Simulation summary

Nb2CS MAX phase by r²SCAN -> highest phonon energy 80 meV
Mg3MnO2(BO3)2 (No. 12), at 300 kelvin by r2SCAN+U -> frequency below which heat is carried (50%) 120 cm-1, frequency below which heat is carried (90%) 287 cm-1
Sc2WO6 (No. 136) by r²SCAN -> mean on site force constant (Sc) 230 N/m, mean on site force constant (W) 574 N/m, mean on site force constant (O) 221 N/m
In4GeS3 (No. 139) by r2SCAN with spin–orbit coupling (remark: The undoped crystal's own electrons and holes change the coefficient by 10 μV/K or more up to 10²¹ per cm³ at 300 K, up to 10²¹ at 600 K and up to 10²¹ at 900 K, and the second set's often at heavier doping and lower temperature too. Those values, of which some even have their sign reversed, hang on the overlap, and on giving electrons and holes the same relaxation time. r2SCAN can close a real gap. HSE06 gives these bands no gap) -> undoped conductivity over relaxation time (a, 300 K) 590 ×10¹⁸ per Ω m s, undoped conductivity over relaxation time (a, 600 K) 580 ×10¹⁸ per Ω m s, undoped conductivity over relaxation time (a, 900 K) 570 ×10¹⁸ per Ω m s, undoped conductivity over relaxation time (c, 300 K) 330 ×10¹⁸ per Ω m s, undoped conductivity over relaxation time (c, 600 K) 330 ×10¹⁸ per Ω m s, undoped conductivity over relaxation time (c, 900 K) 330 ×10¹⁸ per Ω m s
MgP2 (No. 64), at 600 kelvin by r²SCAN -> lattice thermal conductivity 1.8 W/(m K), isotopically pure lattice thermal conductivity 1.8 W/(m K), lattice thermal conductivity in 100 nm grains 1.6 W/(m K), lattice thermal diffusivity 0.86 mm²/s, isochoric heat capacity 2.13 MJ/(m³ K), heat capacity weighted anharmonic linewidth percent of frequency 5.4
Sn4SeS3 (Pm), holes by HSE06 with spin–orbit coupling -> Seebeck coefficient at 900 K (doping 1e+18 per cm³) 548 μV/K, Seebeck coefficient at 900 K (doping 1e+19 per cm³) 385 μV/K, Seebeck coefficient at 900 K (doping 1e+20 per cm³) 192 μV/K, Seebeck coefficient at 900 K (doping 1e+21 per cm³) 90 μV/K
IrSbSe4 (No. 12), at 600 kelvin by r2SCAN+rVV10 -> lattice thermal conductivity within one 100 nm grain (a) 2.0 W/(m K), lattice thermal conductivity within one 100 nm grain (b) 8.7 W/(m K), lattice thermal conductivity within one 100 nm grain (c) 7.4 W/(m K)
IrTe6I3 (R-3c) by r2SCAN and r2SCAN+rVV10 -> highest polar longitudinal frequency 179 cm-1